DFT results

Formula; Case; Method; Remark; Energy change on moving the solute from a substitutional site in bulk Mo to the segregation site [eV]
W at the Mo Σ3 (111) symmetric tilt GB with [11̄0] tilt axis (bcc); replacing Mo at the most compressed boundary site, coverage of one solute atom per 0.69 nm²; r²SCAN; this method missed its lab check; 0.10